| compound | space group | system | method | result |
|---|---|---|---|---|
| Cu | Fm-3m, no. 225 | substitutional Mg-Cl pair (both on Cu sites), 108-site supercell | r²SCAN | Mg-Cl distance (in the most stable configuration found) 2.51 Å |
| gaseous MgCl(OH) | - | - | PBE0-D3(BJ) | Mg-Cl distance (centre to ligand) 2.176 Å; Mg-O distance (centre to ligand) 1.761 Å; intrinsic atomic orbital charge on the central Mg 1.68 e; Bader charge on the central Mg 1.73 e |